First-principles data

DFT (LDA) gives neutral antisite Te on the Cd sublattice (Te(Cd)) (site 5 of 5) in Cd5HgTe6 in P3m1 (36-atom simulation cell, with respect to the elemental phases) an E_form of 2.20 eV.
DFT-PBEsol predicts that ordered Na2Mg0.5Cd0.5Cl4 in P2/m has a ΔHf of -1.70 eV per atom.